DFT results

Compound  Space group  System  Method  Result  lab value
B2 PdIn  -  -2% biaxial strain in the (111) plane  r²SCAN+rVV10  density of states N(E) averaged over approximately E_F ± 0.2 eV 0.302 states/eV per atom; average band velocity magnitude at E_F 11.40 10⁵ m/s; E_strained − E_unstrained 10.21 meV atom⁻¹; average in-plane stress (tensile positive) -5.057 GPa  -
titanium trialuminide  P4/mmm, no. 123  -  r2SCAN  lattice parameter along the a axis 2.782 Å; cell length c 8.341 Å; density ρ 3.313 g cm⁻³; mean distance to the closest neighbouring atom 2.782 Å  TiAl3 (I4/mmm): density 3.4 g/cm³
Zr5Mo  C2/m, no. 12  +2.4% biaxial strain in the (001) plane, other dimensions held  WC  density of states N(E) averaged over approximately E_F ± 0.2 eV 1.411 states/eV per atom  -
CaAlIn  I4/mmm  -  LDA  density of states N(E) averaged over approximately E_F ± 0.2 eV 0.486 states/eV per atom  -